crystal	symmetry	case	method	remark	result
IrSb	P63/mmc	-	GGA-PBEsol	-	electronic density of states near the Fermi level (within about 0.2 eV) 0.474 states/eV per atom; average Fermi velocity 7.489 10⁵ m/s; G_VRH 65.59 GPa; polycrystalline Young's modulus (Hill) 175.7 GPa; stiffness matrix element C11 246.3 GPa; stiffness matrix element C12 160.3 GPa
cubic PbBe3S4	P-43m, #215	-	PET-OMat-S (machine-learned potential)	without LO-TO splitting	highest-frequency Γ mode without LO–TO splitting 482 cm⁻¹
tetragonal TlNa2Cl5	I4mm, #107	-	GGA-PBEsol	-	formation enthalpy -1.2 eV atom⁻¹
W2MoSiC4	P3m1	P3m1 order with 30% unlike pairs	GGA-PBEsol	-	electronic density of states near the Fermi level (within about 0.4 eV) 0.506 states/eV per atom; frequency of the highest optical mode at Γ in the computed cell 765.0 cm⁻¹; energy difference ΔE with respect to the P3m1 arrangement having 20% dissimilar-atom pairs -0.075 meV per atom